DFT results

At the r²SCAN molecular dynamics level, the recoil ejection of O from the surface of initially bare TiN(100), then modified (N replaced by 2 O: 2.8 per nm²) (kick along the outward normal to the O atom, which has 1 O-Ti bond to the surface and is outermost, 0.71 nm² cell at 0 K, one trajectory after a recoil of 8.519 eV) shows an increase in potential energy at t = 5.66 fs of 2.75 eV, an increase in potential energy at t = 12.96 fs of 4.91 eV, an increase in potential energy at t = 20.58 fs of 5.95 eV, an increase in potential energy at t = 31.89 fs of 6.82 eV, an increase in potential energy at t = 45.88 fs of 7.45 eV and an increase in potential energy at t = 59.19 fs of 7.67 eV.
According to r²SCAN molecular dynamics, the recoil ejection of AlBr from the surface of pristine Al(110) after an uptake of 6.7 Br atoms nm⁻² (whole AlBr group kicked away from the surface along its normal, ligands shared with neighbours included, 7 Al-Al, 1 Al-Br and 1 Br-Al surface bonds, Al 2.24 Å below the topmost atom, 0.90 nm² slab cell at 0 K, single trajectory, 3.651 eV recoil) has an increase in potential energy at t = 22.71 fs of 0.68 eV, an increase in potential energy at t = 46.06 fs of 1.07 eV, an increase in potential energy at t = 71.76 fs of 1.31 eV, an increase in potential energy at t = 102.48 fs of 1.50 eV, an increase in potential energy at t = 129.75 fs of 1.73 eV and an increase in potential energy at t = 160.92 fs of 1.85 eV.
At the r²SCAN molecular dynamics level, the recoil ejection of GeF from the surface of p(2×2)-reconstructed Ge(100) slab (initially adsorbate-free, tilted dimers) with HF added at an areal density of 3.1 nm⁻² (COM kick to GeF along the outward normal, E<sub>recoil</sub> = 6.811 eV, 3 Ge-Ge bonds to slab, group's Ge at depth 1.66 Å from topmost atom, A<sub>cell</sub> = 1.28 nm², T = 0 K, one run) shows an increase in potential energy at t = 14.8 fs of 0.87 eV, an increase in potential energy at t = 29.8 fs of 2.32 eV, an increase in potential energy at t = 46.3 fs of 3.27 eV, an increase in potential energy at t = 67.3 fs of 3.73 eV, an increase in potential energy at t = 89.8 fs of 3.97 eV and an increase in potential energy at t = 115.3 fs of 4.39 eV.
At the r²SCAN molecular dynamics level, one impact of a neutral 50 eV Ar atom on rearranged form of amorphous SiO2 with F (incident at 30° from the normal, on a line that passes 1.22 Å from F at the top and 0.88 Å from O 3.1 Å below the top, slab at 0 K, depths below the host's highest atom, negative above it) (remark: one trajectory, not a mean; a learned potential made the glass) shows an increase in potential energy at t = 0.8 fs of -0.01 eV, an increase in potential energy at t = 5 fs of 0.11 eV, an increase in potential energy at t = 9.2 fs of 1.18 eV, an increase in potential energy at t = 13.5 fs of 5.68 eV, an increase in potential energy at t = 18.2 fs of 8.26 eV and an increase in potential energy at t = 23 fs of 5.58 eV.